First-principles data

formula	system	theory	remark	result
gaseous IrOBr3⁻	doublet, anion of: tribromooxoiridium	ωB97X-D3(BJ)	-	Hirshfeld charge on the Ir atom 0.21 e; Hirshfeld charge on the O atom -0.25 e; least positive Hirshfeld charge on one Br atom -0.35 e; most positive Hirshfeld charge on one Br atom -0.27 e; Hirshfeld spin population on the Ir atom 0.48; Hirshfeld spin population on the O atom 0.47
gaseous IrO2I2	name: diiododioxoiridium	ωB97X-D3(BJ)	-	Hirshfeld charge on the Ir atom 0.47 e; Hirshfeld charge on each O atom -0.23 e; Hirshfeld charge on each I atom 0.00 e; Hirshfeld spin population on the Ir atom 0.41; Hirshfeld spin population on each O atom 0.36; Hirshfeld spin population on each I atom -0.07
gaseous IrCp(thf)	name: (cyclopentadienyl)(tetrahydrofuran)iridium	ωB97X-D3(BJ)	a ground state's spin is unsure	Hirshfeld charge on the Ir atom -0.09 e; Hirshfeld charge on the cyclopentadienyl ligand -0.15 e; Hirshfeld charge on the tetrahydrofuran ligand 0.24 e; Hirshfeld spin population on the Ir atom 1.55; Hirshfeld spin population on the cyclopentadienyl ligand 0.36; Hirshfeld spin population on the tetrahydrofuran ligand 0.09
gaseous Ir(PF3)4⁻	singlet, anion of: tetrakis(trifluorophosphine)iridium	ωB97X-D3(BJ)	-	Hirshfeld charge on the Ir atom -0.35 e; Hirshfeld charge on each trifluorophosphine ligand -0.16 e
gaseous Ir(allyl)(CO)2	name: (allyl)dicarbonyliridium	ωB97X-D3(BJ)	-	Hirshfeld charge on the Ir atom 0.00 e; Hirshfeld charge on the allyl ligand 0.02 e; Hirshfeld charge on each carbonyl ligand -0.01 e
gaseous IrH2F2⁺	triplet, rearranged, cation of: difluorodihydridoiridium	ωB97X-D3(BJ)	-	Hirshfeld charge on the Ir atom 0.72 e; least positive Hirshfeld charge on one H atom 0.07 e; most positive Hirshfeld charge on one H atom 0.32 e; least positive Hirshfeld charge on one F atom -0.10 e; most positive Hirshfeld charge on one F atom -0.01 e; Hirshfeld spin population on the Ir atom 1.76
gaseous Ir(EtCp)2⁺	singlet, cation of: bis(ethylcyclopentadienyl)iridium	ωB97X-D3(BJ)	-	Hirshfeld charge on the Ir atom 0.26 e; Hirshfeld charge on each ethylcyclopentadienyl ligand 0.37 e
gaseous Ir(O2CH)2⁻	singlet, anion of: bis(formato)iridium	ωB97X-D3(BJ)	a ground state's spin is unsure	Hirshfeld charge on the Ir atom -0.18 e; Hirshfeld charge on each formato ligand -0.41 e
gaseous Ir(OAc)	name: (acetato)iridium	ωB97X-D3(BJ)	a ground state's spin is unsure	Hirshfeld charge on the Ir atom 0.21 e; Hirshfeld charge on the acetato ligand -0.21 e; Hirshfeld spin population on the Ir atom 1.84; Hirshfeld spin population on the acetato ligand 0.16
gaseous Ir(PF3)2	name: bis(trifluorophosphine)iridium	ωB97X-D3(BJ)	-	Hirshfeld charge on the Ir atom -0.07 e; Hirshfeld charge on each trifluorophosphine ligand 0.04 e; Hirshfeld spin population on the Ir atom 0.68; Hirshfeld spin population on each trifluorophosphine ligand 0.17
gaseous IrFCl	name: chlorofluoroiridium	ωB97X-D3(BJ)	-	Hirshfeld charge on the Ir atom 0.35 e; Hirshfeld charge on the F atom -0.24 e; Hirshfeld charge on the Cl atom -0.12 e; Hirshfeld spin population on the Ir atom 2.48; Hirshfeld spin population on the F atom 0.21; Hirshfeld spin population on the Cl atom 0.31
gaseous IrCp(CO)(NH3)⁺	doublet, cation of: ammine(carbonyl)(cyclopentadienyl)iridium	ωB97X-D3(BJ)	-	Hirshfeld charge on the Ir atom 0.19 e; Hirshfeld charge on the cyclopentadienyl ligand 0.35 e; Hirshfeld charge on the carbonyl ligand 0.08 e; Hirshfeld charge on the ammine ligand 0.38 e; Hirshfeld spin population on the Ir atom 0.57; Hirshfeld spin population on the cyclopentadienyl ligand 0.29